Within r2SCAN, SnGeSi (P-3m1) (+3.6% shear strain between [11-20] and [1-100]) (remark: without LO-TO splitting) is found to have a top optical phonon of 426 cm-1.
Within PET-MAD-S 1.6 (machine-learned potential), orthorhombic Al2 Ga1 N4 Sc1 (Pmm2, No. 25) is found to have an energy of formation of -1.4 eV/atom.
Within MACE-MPA-0 (machine-learned potential), trigonal Al1 As3 B1 In1 (P3m1, No. 156) is found to have a volume of 22 Å³/atom.
Ti3Co2Ir3 (P-62m) (-1.2% uniaxial strain along [0001]) was studied in CHGNet 0.3.0 (machine-learned potential), where its volume equals 14 Å³/atom.
CaMg2As2O8 (P-3) was studied in r2SCAN (remark: without LO-TO splitting), where its top optical phonon equals 1014 cm-1.
Within r2SCAN, orthorhombic O2 Se1 (P2_12_12_1, No. 19) (remark: without LO-TO splitting) is found to have a top optical phonon of 962 cm-1.
orthorhombic C3 Si2 Zr1 (Imm2, No. 44) (on the lattice of TiSi2C3) was studied in SevenNet-0 (machine-learned potential) (remark: without LO-TO splitting), where its top optical phonon equals 843 cm-1.
orthorhombic Au1 Pd3 W2 (Pmm2, No. 25) was studied in HISS, where its volume equals 15 Å³/atom.
cubic Bi1 Na1 Sr1 (F-43m, No. 216) was studied in PET-MAD-S 1.6 (machine-learned potential), where its volume equals 39 Å³/atom.
cubic F6 Mn1 Rb2 Ta1 (Fm-3m, No. 225) was studied in HSE06 (remark: doubtful: a reported test of magnetic order or of stability may not show what is said of it), where its net moment equals 0.2 μB/atom.
Within HSE06, orthorhombic Ge1 O8 Sn3 (Pmmm, No. 47) (on the lattice of HfSn3O8) is found to have a computed band gap of 1.9 eV.
orthorhombic Ge1 Si1 Ti2 (Pmmm, No. 47) was studied in r2SCAN, where its density of states within about 0.2 eV of the Fermi level equals 0.524 states/eV per atom, its mean Fermi velocity equals 3.844 10⁵ m/s, its Drude plasma energy (mean over directions) equals 4.644 eV and its resistivity times mean free path, ρλ (mean over directions) equals 12.36 10⁻¹⁶ Ω m².
cubic Li1 Os1 Sn1 Ta1 (F-43m, No. 216) was studied in r2SCAN, where its mean electron mass equals 0.42 m_e.
monoclinic As4 S5 (P2_1, No. 4) was studied in r2SCAN+D3(BJ)-ATM, where its mean electron mass equals 0.85 m_e.
Within HSE06, orthorhombic As1 In2 Sc4 Te1 (Cmmm, No. 65) is found to have a computed band gap of 0.0 eV.
Within PBEsol, hexagonal Ca1 Hg1 O2 (P6_3/mmc, No. 194) is found to have a lowest optical phonon at the zone centre (negative if imaginary) of 18.14 cm⁻¹, a mean electronic relative permittivity of 4.279, a mean lattice thermal conductivity at 300 K of 15.31 W/(m K), a lattice thermal conductivity across the c axis at 300 K of 13.30 W/(m K), a lattice thermal conductivity along the c axis at 300 K of 19.34 W/(m K) and a mean lattice thermal conductivity at 300 K with a single isotope of each element of 15.57 W/(m K).
tetragonal Ag1 La2 Y1 (P4mm, No. 99) was studied in r2SCAN, where its density of states within about 0.2 eV of the Fermi level equals 1.327 states/eV per atom, its mean Fermi velocity equals 2.862 10⁵ m/s, its Drude plasma energy (mean over directions) equals 3.858 eV, its Drude plasma energy (in the basal plane) equals 4.021 eV, its Drude plasma energy (along c) equals 3.510 eV and its resistivity times mean free path, ρλ (mean over directions) equals 12.42 10⁻¹⁶ Ω m².
Within rVV10, hexagonal N1 Nb3 (P-6m2, No. 187) is found to have a density of states within about 0.2 eV of the Fermi level of 0.745 states/eV per atom and a mean Fermi velocity of 3.839 10⁵ m/s.
Within rev-vdW-DF2, tetragonal Ni1 Ru1 Y2 (P4/mmm, No. 123) is found to have a volume of 19 Å³/atom.
Within LAK, cubic Ir1 W7 (Pm-3, No. 200) (remark: doubtful) is found to have a density of states within about 0.2 eV of the Fermi level of 0.659 states/eV per atom.
rhombohedral C1 Ge3 (R-3m, No. 166) was studied in r2SCAN, where its lowest optical phonon at the zone centre (negative if imaginary) equals 56.23 cm⁻¹.
Within r2SCAN, orthorhombic Cu1 Ir1 La1 (Imma, No. 74) is found to have a density of states within about 0.2 eV of the Fermi level of 0.454 states/eV per atom, a Drude plasma energy (mean over directions) of 3.263 eV and a resistivity times mean free path, ρλ (mean over directions) of 20.11 10⁻¹⁶ Ω m².
Cu2SiS3 (Cmc21) (-3% biaxial strain in the (001) plane) was studied in HSE06, where its volume equals 17 Å³/atom.
Within r2SCAN, monoclinic O2 S3 Sb2 Sr2 (C2/m, No. 12) (+2.4% biaxial strain in the (001) plane) is found to have a lowest optical phonon at the zone centre (negative if imaginary) of -103.9 cm⁻¹, a mean electronic relative permittivity of 7.778 and a long-wavelength refractive index (mean over directions) of 2.789.